Calculated properties

* C$_{20}$H$_{20}$F$_{6}$PS$_{12}$ (space group P1, #1): r²SCAN+rVV10 ratio of absorption cross-section to particle volume for a small sphere suspended in water at wavelengths of 400 to 700 nm 3.5 μm²/μm³, ratio of absorption cross-section to particle volume for a small sphere suspended in water at wavelengths of 700 to 1350 nm 2.3 μm²/μm³
* NOZr$_{3}$ (space group R-3, #148): r2SCAN ε$_{2}$^inter(0.5 eV) 21, ε$_{2}$^inter(0.75 eV) 25, ε$_{2}$^inter(1 eV) 28, ε$_{2}$^inter(1.25 eV) 29, ε$_{2}$^inter(1.5 eV) 23, ε$_{2}$^inter(2 eV) 16